Computed values

Na3MgNbO5 [C2/m]
functional: G0W0 with the Bethe-Salpeter equation (from r2SCAN)
computed optical band gap (G0W0-BSE): 4.37 eV
energy of the lowest-lying direct excitonic state at the G₀W₀+BSE level: 4.37 eV
computed exciton binding energy included in the optical gap: 1.66 eV

BaSiB2O6 [P1]
functional: G0W0 with the Bethe-Salpeter equation (from r2SCAN)
remark: estimated for the indirect exciton, with the direct one at 8.16 eV
computed optical band gap (G0W0-BSE): 8.05 eV

CaTiSiO5 [C2/c]
functional: G0W0 with the Bethe-Salpeter equation (from r2SCAN)
remark: estimated for the indirect exciton, with the direct one at 4.30 eV
computed optical band gap (G0W0-BSE): 4.22 eV

H2SiO2 [R-3m]
functional: G0W0 with the Bethe-Salpeter equation (from r2SCAN)
computed optical band gap (G0W0-BSE): 8.92 eV
energy of the lowest-lying direct excitonic state at the G₀W₀+BSE level: 8.96 eV
computed exciton binding energy included in the optical gap: 2.09 eV

RbScSe2O8 [P-3]
functional: G0W0 with the Bethe-Salpeter equation (from r2SCAN)
computed optical band gap (G0W0-BSE): 5.66 eV
energy of the lowest-lying direct excitonic state at the G₀W₀+BSE level: 5.75 eV
computed exciton binding energy included in the optical gap: 2.01 eV

HT-AlLiK2F6
functional: G0W0 with the Bethe-Salpeter equation (from r2SCAN)
computed optical band gap (G0W0-BSE): 11.19 eV
energy of the lowest-lying direct excitonic state at the G₀W₀+BSE level: 11.19 eV
computed exciton binding energy included in the optical gap: 1.55 eV

Al3AsP2 [Cmc2_1]
functional: G0W0 with the Wannier-Mott model (from r2SCAN)
remark: with the Wannier-Mott model standing in for that equation, estimated for the indirect exciton, with the direct one at 3.18 eV
computed optical band gap (G0W0-BSE): 2.89 eV

Sc4S7O23 [P1]
functional: G0W0 with the Bethe-Salpeter equation (from r2SCAN)
computed optical band gap (G0W0-BSE): 4.73 eV
energy of the lowest-lying direct excitonic state at the G₀W₀+BSE level: 4.75 eV
computed exciton binding energy included in the optical gap: 2.00 eV